Calculated properties

We ran HSE06 on Rb2HgPdCl6 (space group I4/m) and found that its computed least direct gap is 2.68 eV. We ran PBE on manganese sulphate (MnSO4) (space group Pc) and found that its computed least direct gap is 3.06 eV. When NaGaCr2O8 (space group C2/m) is calculated with HSE06, the computed least direct gap is 3.69 eV. We ran HSE06 on Rb3YF6 (space group Fm-3m) and found that its computed least direct gap is 7.88 eV. When BaMg2(BO3)2 (space group Fddd) is calculated with r2SCAN, the computed least direct gap is 4.59 eV. We ran PBE on Cs3AcI6 (space group P2_1/c) and found that its computed least direct gap is 4.06 eV. When KAlSi2S6 (space group P1) is calculated with r2SCAN+rVV10, the computed least direct gap is 3.60 eV. We ran r2SCAN on CsBe2H5 (space group C2) and found that its computed least direct gap is 5.19 eV. When scheelite-type HfSiO4 (space group I41/a) is calculated with HSE06, the computed least direct gap is 6.88 eV, the density is 7.73 g/cm³ and the energy above competing phases is 79 meV/atom. Experiment gives it a density of 7.76 g/cm³ (scheelite type). We ran HSE06 on WTeSe (space group R3m) and found that its computed least direct gap is 1.82 eV. We ran HSE06 on LiAgC2 (space group P-6m2) and found that its computed least direct gap is 3.31 eV. We ran HSE06 on calcium dioxide (CaO2) (space group Pnma) and found that its computed least direct gap is 5.05 eV. We ran HSE06 on tetragonal CsPb2Br5 (space group I4/mcm) and found that its computed least direct gap is 4.11 eV. We ran HSE06 on Ag3TaS4 (space group P-43m) and found that its computed least direct gap is 3.33 eV. We ran HSE06 on SbAsO3 (space group P2_1/c) and found that its computed least direct gap is 4.69 eV. When LiCuS (space group Fddd) is calculated with HSE06, the computed least direct gap is 2.66 eV. We ran HSEsol on KCdBr3 (space group Pnma) and found that its computed least direct gap is 4.12 eV, its density is 4.42 g/cm³ and its energy above competing phases is -9 meV/atom. When (HBr)2(SBr2) (space group C2) is calculated with HSE06, the computed least direct gap is 3.10 eV. When LiFeSiO4 (space group I-4) is calculated with r2SCAN+rVV10, the computed least direct gap is 2.61 eV. We ran r2SCAN on Rb2LiAlF6 (space group Fm-3m) and found that its computed least direct gap is 8.66 eV. We ran r2SCAN+U+rVV10 on chromium difluoride (CrF2) (space group P2_1/c) and found that its computed least direct gap is 2.10 eV. When LuOCl (space group P4/nmm) is calculated with HSE06, the computed least direct gap is 6.56 eV. We ran r2SCAN on Ba3Fe2O6 (space group Cm) and found that its computed least direct gap is 2.15 eV. When Fe2O(AsO4) (space group C2/c) is calculated with PBE0, the computed least direct gap is 2.14 eV and the density is 4.61 g/cm³.